Computed values

[DFT (r2SCAN)] monoclinic La2ScIn (space group P21/m, No. 11): nearest-neighbour bond length d(Sc–In) = 3.05 angstrom, nearest-neighbour bond length d(La–Sc) = 3.38 angstrom, minimum La–La interatomic distance = 3.41 angstrom
[DFT (r2SCAN)] monoclinic K2CdHfS4 (space group P2/m, No. 10): nearest-neighbour bond length d(Hf–S) = 2.57 angstrom, nearest-neighbour bond length d(Cd–S) = 2.68 angstrom, nearest-neighbour bond length d(K–S) = 3.05 angstrom
[DFT (r2SCAN)] tetragonal ScNiPt6 (space group P4/mmm, No. 123): nearest-neighbour bond length d(Ni–Pt) = 2.74 angstrom, minimum Pt–Pt interatomic distance = 2.74 angstrom, nearest-neighbour bond length d(Sc–Pt) = 2.77 angstrom
[DFT (r2SCAN)] cubic FeCoGaSi (space group F-43m, No. 216): nearest-neighbour bond length d(Co–Ga) = 2.43 angstrom, nearest-neighbour bond length d(Fe–Ga) = 2.43 angstrom, nearest-neighbour bond length d(Fe–Si) = 2.43 angstrom
[DFT (r2SCAN)] Au2Zn2Bi (space group I4/mmm): nearest-neighbour bond length d(Au–Zn) = 2.62 angstrom, nearest-neighbour bond length d(Au–Bi) = 3.12 angstrom
[DFT (r2SCAN)] tetragonal Ta4CoGe (space group P4/mcc, No. 124): minimum Co–Co interatomic distance = 2.51 angstrom, minimum Ge–Ge interatomic distance = 2.51 angstrom, nearest-neighbour bond length d(Ta–Co) = 2.56 angstrom
[DFT (r2SCAN)] V3Ru3Ir2 (space group Pmmm): nearest-neighbour bond length d(V–Ru) = 2.59 angstrom, minimum Ru–Ru interatomic distance = 2.64 angstrom, nearest-neighbour bond length d(V–Ir) = 2.64 angstrom
[DFT (r2SCAN)] orthorhombic Li2MgN2H2 (space group Pbcn, No. 60): nearest-neighbour bond length d(N–H) = 1.03 angstrom, nearest-neighbour bond length d(Li–N) = 2.04 angstrom, nearest-neighbour bond length d(Mg–N) = 2.10 angstrom
[DFT (r2SCAN)] orthorhombic Li5ThP3 (space group Cmcm, No. 63): nearest-neighbour bond length d(Li–P) = 2.46 angstrom, minimum Li–Li interatomic distance = 2.56 angstrom, nearest-neighbour bond length d(Th–P) = 2.94 angstrom
[r2SCAN+rVV10] monoclinic Be(IO3)2 (space group C2/c, No. 15): nearest-neighbour bond length d(Be–O) = 1.62 angstrom, nearest-neighbour bond length d(I–O) = 1.81 angstrom
[DFT (r2SCAN)] monoclinic Ca3Ga (space group P21/m, No. 11): nearest-neighbour bond length d(Ca–Ga) = 3.05 angstrom
[r2SCAN+rVV10] monoclinic Rb3SmY2Se6 (space group C2/m, No. 12): nearest-neighbour bond length d(Y–Se) = 2.89 angstrom, nearest-neighbour bond length d(Sm–Se) = 2.93 angstrom, nearest-neighbour bond length d(Rb–Se) = 3.39 angstrom
[r2SCAN+rVV10] orthorhombic Sr2AlSnTe5 (space group Cmc21, No. 36): nearest-neighbour bond length d(Al–Te) = 2.58 angstrom, nearest-neighbour bond length d(Sn–Te) = 2.88 angstrom, nearest-neighbour bond length d(Sr–Te) = 3.32 angstrom
[DFT (r2SCAN)] rhombohedral Cs2KNp3O12 (space group R-3m, No. 166): nearest-neighbour bond length d(Np–O) = 1.81 angstrom, nearest-neighbour bond length d(K–O) = 2.87 angstrom, nearest-neighbour bond length d(Cs–O) = 3.09 angstrom
[DFT (r2SCAN)] tetragonal RbTl(HF2)2 (space group I422, No. 97): nearest-neighbour bond length d(H–F) = 1.14 angstrom, nearest-neighbour bond length d(Rb–F) = 2.89 angstrom, nearest-neighbour bond length d(Tl–F) = 2.89 angstrom
[r2SCAN+rVV10] rhombohedral Sn2AsP (space group R3m, No. 160): nearest-neighbour bond length d(Sn–P) = 2.51 angstrom, nearest-neighbour bond length d(Sn–As) = 2.61 angstrom
[r2SCAN+rVV10] trigonal IrSF (space group P3m1, No. 156): nearest-neighbour bond length d(Ir–S) = 2.24 angstrom, nearest-neighbour bond length d(Ir–F) = 2.27 angstrom
[DFT (r2SCAN)] trigonal GdPtSbO6 (space group P312, No. 149): nearest-neighbour bond length d(Sb–O) = 2.00 angstrom, nearest-neighbour bond length d(Pt–O) = 2.01 angstrom, nearest-neighbour bond length d(Gd–O) = 2.33 angstrom
[r2SCAN+rVV10] orthorhombic BaGaBi3 (space group Pmn21, No. 31): nearest-neighbour bond length d(Ga–Bi) = 2.79 angstrom, nearest-neighbour bond length d(Ba–Bi) = 3.49 angstrom
[r2SCAN+rVV10] monoclinic MnNbSe4 (space group C2/m, No. 12): nearest-neighbour bond length d(Mn–Se) = 2.53 angstrom, nearest-neighbour bond length d(Nb–Se) = 2.57 angstrom
[DFT (r2SCAN)] tetragonal FeNiAl2 (space group P4/mmm, No. 123): nearest-neighbour bond length d(Fe–Al) = 2.49 angstrom, nearest-neighbour bond length d(Ni–Al) = 2.49 angstrom
[DFT (r2SCAN)] orthorhombic W2Co5Ir (space group Amm2, No. 38): nearest-neighbour bond length d(W–Co) = 2.49 angstrom, minimum Co–Co interatomic distance = 2.51 angstrom, nearest-neighbour bond length d(Co–Ir) = 2.51 angstrom
[DFT (r2SCAN)] NbCoRuSn (space group F-43m): nearest-neighbour bond length d(Co–Sn) = 2.72 angstrom, nearest-neighbour bond length d(Nb–Co) = 2.72 angstrom, nearest-neighbour bond length d(Nb–Ru) = 2.72 angstrom
[DFT (r2SCAN)] rhombohedral Ba3Rh7Si2 (space group R-3m, No. 166): nearest-neighbour bond length d(Rh–Si) = 2.37 angstrom, minimum Rh–Rh interatomic distance = 2.77 angstrom, nearest-neighbour bond length d(Ba–Si) = 3.32 angstrom, nearest-neighbour bond length d(Ba–Rh) = 3.34 angstrom
[r2SCAN+rVV10] Tl2PbPuSe4 (space group P2/m): nearest-neighbour bond length d(Pu–Se) = 2.81 angstrom, nearest-neighbour bond length d(Pb–Se) = 3.04 angstrom, nearest-neighbour bond length d(Tl–Se) = 3.19 angstrom
[r2SCAN+rVV10] monoclinic Li2BaGeTe3S (space group Cm, No. 8): nearest-neighbour bond length d(Ge–S) = 2.23 angstrom, nearest-neighbour bond length d(Li–S) = 2.50 angstrom, nearest-neighbour bond length d(Ge–Te) = 2.58 angstrom, nearest-neighbour bond length d(Ba–S) = 3.31 angstrom
[r2SCAN+U] monoclinic Na3Li2PuO6 (space group C2/m, No. 12): nearest-neighbour bond length d(Pu–O) = 1.99 angstrom, nearest-neighbour bond length d(Li–O) = 2.18 angstrom, nearest-neighbour bond length d(Na–O) = 2.32 angstrom
[DFT (r2SCAN)] tetragonal BaCuZnSn2 (space group I-4m2, No. 119): nearest-neighbour bond length d(Cu–Sn) = 2.70 angstrom, nearest-neighbour bond length d(Zn–Sn) = 2.70 angstrom, nearest-neighbour bond length d(Ba–Sn) = 3.62 angstrom
[DFT (r2SCAN)] rhombohedral LaNiSi2 (space group R-3m, No. 166): nearest-neighbour bond length d(Ni–Si) = 2.35 angstrom, nearest-neighbour bond length d(La–Si) = 3.09 angstrom
[DFT (r2SCAN)] tetragonal LaIrCuGe2 (space group I-4m2, No. 119): nearest-neighbour bond length d(Cu–Ge) = 2.47 angstrom, nearest-neighbour bond length d(Ir–Ge) = 2.47 angstrom, nearest-neighbour bond length d(La–Ge) = 3.26 angstrom
[DFT (r2SCAN)] orthorhombic Ni3Pt (space group Pmmn, No. 59): minimum Ni–Ni interatomic distance = 2.50 angstrom, nearest-neighbour bond length d(Ni–Pt) = 2.55 angstrom
[r2SCAN+rVV10] monoclinic Cs4CuAgP2 (space group C2/m, No. 12): nearest-neighbour bond length d(Cu–P) = 2.23 angstrom, nearest-neighbour bond length d(Ag–P) = 2.43 angstrom, nearest-neighbour bond length d(Cs–Ag) = 3.61 angstrom